{"compound": "a-InGaZnO4 at a low density of 5.24 g/cm³", "system": "O atom (bonded to 1 In, 1 Ga and 1 Zn; 3.19 Å from the defect) at an O vacancy (charge +2; the missing O was bonded to 1 In and 2 Ga; nearest metals Ga at 1.9 Å, Ga at 2.2 Å, In at 2.7 Å, Ga at 3.2 Å and Zn at 3.5 Å)", "method": "HSE06 on r2SCAN geometries", "remark": "such values missed their lab check; a learned potential made the glass", "¹⁷O QCC (C_Q) [MHz]": 4.08}